DFT results

a free-standing (101) film of 6 cation layers cut from anatase (I41/amd) TiO2, 2×1 cell, bare, doped with 2 Sm for Ti and 1 O vacancy per 39 Å² cell, dopants in the outermost cation layer | PBEsol on r2SCAN+rVV10 geometries (remark: the same calculation in r2SCAN+rVV10 missed its lab check) | ΔE_seg from the slab center, negative if favorable: -0.262 eV per Sm